Zn2CdHg3O6 [P1] by PBEsol+D3(BJ) (remark: doubtful: it includes the strain energy of another functional's geometry) → ΔH_mix relative to ZnCd2O3 (Cc) and ZnHg2O3 (Cc) 1.963 meV/atom
ZnCdHgO3 [P1] by HSE06 (remark: doubtful: it includes the strain energy of another functional's geometry) → ΔH_mix relative to ZnCd2O3 (Cc) and ZnHg2O3 (Cc) -2.066 meV/atom